Calculated properties

HSE06+BSE predicts that Rb₂CdF₂I₂ (I4/mmm) (-0.5% (001) biaxial strain) has an Eb (lowest direct exciton) of 0.679 eV, an E_opt (first bright exciton) of 3.015 eV and a BSE refractive index at 589 nm of 1.986.